Computed values

A vanadium-for-aluminum substitution in rhombohedral perovskite LaAlO₃ (net magnetization 1 μB (q = +1), 2 μB (q = 0)) was studied in DD-r²SCAN (remark: the carrier changes its orbital on the way; such barriers missed their lab check, and real ones can be far lower), where its activation barrier for capture of an electron at charge +1, Marcus model equals 1.13 eV and its Marcus barrier for hole capture in charge state 0 equals 0.84 eV. the first transition state for Si-O bond breaking in aqueous etching of SiO₂ (cluster model Si(OSiH₃)₃-OH, H2O attack assisted by H₂SO₄) (3 further explicit waters, etchant at 1 mol/L, its parts already together, associative path; at this point: Si-O forms and H transfer) was studied in B3LYP-D4/C-PCM, where its r(Si–O_leaving) equals 1.744 Å, its magnitude of the imaginary frequency ν‡ equals 139 1/cm, its bond-forming Si–O distance equals 2.318 Å and its angle between the forming bond and the leaving-group bond equals 177 degrees. the surface step SiH₄* + Cl* → SiH₃* + HCl* on Si-terminated tetragonal WSi₂(112) with 8.0 Cl per nm² already adsorbed (A = 1.24 nm²) was studied in harmonic transition-state theory on rev-vdW-DF2 (remark: this method missed its lab check on clean surfaces' barriers; the surface itself rearranges; the layer rearranges into a lower form than its reference; the layer has a lower arrangement that the search missed; the barrier may be too high, as the path starts above the reactants' lowest state; the layer rearranges into a higher form than its reference, and a lower one may exist; may include a further rebuilding of the surface), where its log10 of the forward rate constant in site⁻¹ s⁻¹ at 200 °C and unit coverages equals -8.8, its log10 of the forward rate constant in site⁻¹ s⁻¹ at 300 °C and unit coverages equals -5.3 and its log10 of the forward rate constant in site⁻¹ s⁻¹ at 400 °C and unit coverages equals -2.9. the gas-phase ion-pair formation e⁻ + NbPhCl4 → NbPhCl3⁺ + Cl⁻ + e⁻ was studied in r²SCAN-D4//ωB97X-D3(BJ) (remark: not checked against measurements), where its 0 K thermochemical threshold energy equals 6.61 eV. A surface Zn atom (bonded to 3 O, and to Cl of the adsorbate; 0.1 Å below the adsorbate-free surface's top heavy atom) beside the adsorbed product of the step Si2Cl6 → SiCl3* + SiCl3* (SiCl3 = trichlorosilyl) on bare wurtzite ZnO(10-10) (coverage 0.75 per nm²) was studied in PBEsol ΔSCF on r²SCAN+rVV10 geometries (remark: its lab check passed, but had no case like this; its calibration, in a metal, may not carry over; the product may have lower forms), where its binding energy Eb of the zinc 2p3/2 level with respect to the vacuum level of the surface without adsorbates (calibrated to one measured line) equals 1026.31 eV. Within transition-state theory on HSE06-D3(BJ)//r²SCAN+rVV10, the reaction N-H* + Zr(OMe)4 → N-Zr(OMe)3* + MeOH (first ligand exchange) on β-Si₃N₄(0001) with respective NH₂ and NH surface densities of 6.0 and 6.0 nm⁻² (simulation cell of area 1.50 nm²) (remark: r2SCAN+rVV10 missed its lab check on barriers; the products lie above the transition state) is found to have a log10 of the rate constant (s⁻¹) for reaction from the adsorbed state at 100 °C of 3.2, a log10 of the rate constant (s⁻¹) for reaction from the adsorbed state at 200 °C of 5.1, a log10 of the rate constant (s⁻¹) for reaction from the adsorbed state at 300 °C of 6.3 and a log10 of the rate constant (s⁻¹) for reaction from the adsorbed state at 400 °C of 7.2. An H atom (of a hydroxyl; nearest O at 1.022 and 1.50 Å; its O has Ga at 2.00 Å (which has 5 O), In at 2.14 Å (6 O)) at interstitial H (charge -1; as a hydroxyl; nearest metals In at 2.3 Å, Ga at 2.5 Å, Ga at 2.6 Å, Ga at 2.7 Å and Zn at 3.0 Å) in a-In–Ga–Zn–O with cation ratio In:Ga:Zn = 2:3:1 was studied in r2SCAN (remark: such values missed their lab check, which had only other elements; a learned potential made the glass; metals trap two of the electrons, and in HSE06 such forms are almost never as stable as charge +1; includes a lasting rearrangement of the glass), where its ²H quadrupole coupling constant C_Q equals 0.144 MHz and its asymmetry ηQ of the quadrupole coupling tensor equals 0.13. The reaction SiCl3* → SiCl2* + Cl* (further dissociation; following Si2Cl6 → SiCl3* + SiCl3*; the grafted Si is bonded to one O of the surface; SiCl3 = trichlorosilyl) on bare monoclinic ZrO₂(1̄11) (surface supercell of 1.33 nm²) was studied in r²SCAN+rVV10 (remark: the saddle covers only part of the step), where its zero-point vibrational energy correction to the barrier height equals -0.01 eV. the transition state of the gas-phase reaction Ru(dmpd)2 + SiH(NH2)3 → RuH(dmpd) + Si(NH2)3(CH(C(CH2)(CH3))2) (singlet path; second reactant: a molecular model of a hydride on nitride; surface modeled: silicon nitride; dmpd: 2,4-dimethylpentadienyl) was studied in ωB97X-D3(BJ) (remark: another of the model's groups binds in the highest saddle, which may lie too low), where its bond-breaking Ru···C distance equals 2.29 Å, its Mayer bond order of the scissile ruthenium–carbon bond equals 0.62, its bond-breaking Si···H distance equals 1.89 Å, its Mayer bond order of the scissile silicon–hydrogen bond equals 0.39, its r(Ru–H) for the bond being formed equals 1.61 Å and its MBO of the forming Ru–H bond equals 0.54. The reaction Ga(dmae)3* + 3 H* (on O) → Ga vacancy holding 3 H + Ga(dmae)3(g) (dmae = 2-dimethylaminoethoxide) at a top Ga atom (originally bonded to 3 O) on bare (010) surface of β-Ga₂O₃ (cell area 1.37 nm²) was studied in rev-vdW-DF2//r²SCAN+rVV10 (remark: not checked against measurements; a state may be metastable; crowded by its periodic images; the surface is metastable, as it has a lower form), where its energy change on desorption of the etch product equals 4.27 eV. Within r2SCAN, a free-standing (010) slab, 0.39 nm thick, of Cu₃Al (space group #59) (a shorter than b, 3 atomic layers, Al/Cu-terminated on both faces, 300 K, current along [001]) (remark: not checked against measurements) is found to have a ballistic Landauer conductance per unit width at μ − EF = -0.2 eV of 5.12 G₀/nm, a ballistic Landauer conductance per unit width at μ − EF = -0.1 eV of 4.65 G₀/nm, a ballistic Landauer conductance per unit width at μ − EF = +0.1 eV of 3.73 G₀/nm and a ballistic Landauer conductance per unit width at μ − EF = +0.2 eV of 2.91 G₀/nm. the loss of one Cl atom from adsorbed MoCl₄ to the Mo(110) surface, leaving MoCl₃* and Cl*, at a CO precoverage of 10.7 per nm² (A = 1.12 nm²) was studied in harmonic transition-state theory on rev-vdW-DF2 (remark: this method missed its lab check on clean surfaces' barriers; the saddle has no imaginary mode on a rigid slab; may be too fast, as any rise to the separated fragments isn't counted), where its log10 of the reactive sticking probability at 300 °C, assuming no blocking by the layer equals -0.1. Within DD-PBE0 on HSE06 geometries, indium on the phosphorus site (In_P) in ZB InP (charge -1, spin 1/2, about Cs symmetry, nucleus: P with 4 In at 2.56 to 2.57 Å, 4.26 Å from the atom with the most spin, mean of 2 alike) is found to have an atomic spin population (Voronoi partitioning) of 0.062 electrons. Within HSE06, interstitial vanadium (V, which isn't a vacancy) in α-Al2O3 (space group R-3c) (in the lowest form on its migration path) (remark: the supercell may bias an open shell's anisotropy; not checked against measurements) is found to have a P_min (q = +2, EF at VBM), lowest principal value of the elastic dipole tensor Pij (P > 0 for expansion) of 11.7 eV, a P2 (principal elastic dipole components ordered P1 ≤ P2 ≤ P3, positive = expansive), q = +2, EF = E_VBM of 11.7 eV and a largest eigenvalue of the defect force-dipole tensor at charge +2, with the Fermi level at the valence band edge (positive when the defect expands the lattice) of 42.0 eV. O on As's site next to Si on Ga's site in zinc-blende GaAs (space group F-43m) (charge -1, spin 1/2, about Cs symmetry, nucleus: Ga with 3 As at 2.53 to 2.69 Å and 1 Ga at 2.84 Å, with the most spin, mean of 2 alike) was studied in PBEsol on HSE06 geometries (remark: this charge is never the stable one; not a gapped ground state in this method), where its atomic spin population (Voronoi partitioning) equals 0.131 electrons. the reaction Mo((CH3)3CN)2* → Mo(CH3C(CH2)(CH3)N)((CH3)3CN)* + H* on Mo/Si-terminated tetragonal MoSi2(110) was studied in RPBE//rev-vdW-DF2, where its ETS − EIS, with the adsorbed reactant as initial state equals 1.89 eV. Within r²SCAN with HSE06 band edges, N on P's site in InAlP2 (space group P-4m2) (in the growth that favours it most, with chemical potentials relative to the elements of -2.52 eV for N and -0.76 eV for P) (remark: not checked against measurements) is found to have a charge-state 0 formation energy (EF at the VB maximum) of 2.42 eV, a charge-state -2 formation energy (EF at the VB maximum) of 6.94 eV and a formation energy (EF = Eg/2) of 2.42 eV. Within HSE06, a C atom (bonded to 4 Si at 1.86 to 1.91 Å; 2.2 Å from the defect's centre; 3.9 Å into the 4H-SiC from the interface at the Si face (0001) of 4H-SiC) at interstitial H (charge -1; 5.2 Å into the 4H-SiC from the interface at the Si face (0001) of 4H-SiC) in a stack of Al₂O₃/4H-SiC(0001) stack (remark: one small model of the interface) is found to have a ground-state C partial charge from intrinsic atomic orbitals of -1.07 e. An In atom (bonded to 5 O; 3.84 Å from the defect) at an O vacancy holding one H (charge -1; as H on metal; the missing O was bonded to 2 In and 2 Zn; nearest metals Zn at 1.7 Å, In at 1.9 Å, Zn at 2.2 Å, In at 2.4 Å and Zn at 3.3 Å) in a-In–Ga–Zn–O with cation ratio In:Ga:Zn = 3:1:1 was studied in HSE06 on r²SCAN geometries (remark: such values missed their lab check, which had only other elements; a learned potential made the glass; it may ionize in a larger cell; metals trap two of the electrons, and in HSE06 such forms are almost never as stable as charge +1), where its ¹¹⁵In quadrupole coupling C_Q (eQV_zz/h) equals 191 MHz. gaseous FeOCl2 (name: dichlorooxoiron) was studied in G0W0@ωB97X-D3(BJ)//ωB97X-D3(BJ) (remark: not checked against measurements), where its binding energy of occupied level 1, counted from the highest, with levels of like energy grouped equals 11.3 eV, its binding energy of occupied level 2, counted from the highest, with levels of like energy grouped equals 11.6 eV, its binding energy of occupied level 3, counted from the highest, with levels of like energy grouped equals 12.0 eV, its binding energy of occupied level 4, counted from the highest, with levels of like energy grouped equals 12.1 eV, its binding energy of occupied level 5, counted from the highest, with levels of like energy grouped equals 12.1 eV and its binding energy of occupied level 6, counted from the highest, with levels of like energy grouped equals 12.3 eV. the aqueous cleavage of the Si-O bond of SiH(SiH3)2-OH (a cluster model of silicon) by OH⁻ (3 added explicit waters, c(etchant) = 1 mol/L, along the associative path) was studied in LC-ωPBE-D3(BJ)/SMD//B3LYP-D4 (remark: this method missed its lab check; the change with temperature is unreliable), where its base-10 logarithm of the per-bond Eyring rate in s⁻¹ at 80 °C and an etchant concentration of 1 mol L⁻¹ equals 5.0. Within ωB97M-V/SMD//B3LYP-D4, the first transition state in the aqueous cleavage of the Sn-O bond of Sn(OH)3-OSn(OH)3 (a cluster model of SnO2) by HF2⁻ (2 further explicit waters, etchant at 1 mol/L, a path on which the metal first binds the new group; at this point: Sn-F forms and H transfer) is found to have a Wiberg bond order between the central Sn and the leaving O of 0.41, a partial charge on the central Sn from IAO population analysis of 1.97 e, an intrinsic atomic orbital (IAO) charge of the departing oxygen of -0.85 e and a Wiberg bond order (WBO) of the forming tin–fluorine bond of 0.04. Within PBEsol on r²SCAN geometries, Zn migration by the vacancy mechanism in IrSi (space group Pnma) (on Si's site, paired with a vacancy of Si, axes b < a < c, rich limits set by the pure elements or spontaneous vacancies, ignoring other compounds) (remark: the same calculation in r2SCAN missed its lab check; diffusion in real samples may be far faster) is found to have a Q with thermal equilibrium vacancies (Ir-rich limit) of 3.01 eV and a Q with thermal equilibrium vacancies (Si-rich limit) of 4.47 eV. The reaction Si-H + H2 → Si-H + H2 of one molecule with one Si-H bond in silicon-rich hydrogenated amorphous silicon nitride (SiN:H) with 13% H (modelled as Si52N56H16) (at one 1.48 Å bond picked as typical, with the attacked Si bonded to 1 H and 3 N, and the leaving H to 1 Si, at the transition state) was studied in r²SCAN+rVV10 (remark: the glass is a bond-switching model; other bonds change too), where its imaginary frequency (rest of the glass fixed) equals 1324 1/cm, its interatomic distance from the attacked Si center to the leaving-group H equals 1.75 Å, its d(Si–H) between the attacked atom and the attacking atom from the molecule equals 1.68 Å, its H(attacking)–H(transferred) distance equals 1.08 Å and its H–H distance between the leaving and transferred atoms equals 1.03 Å.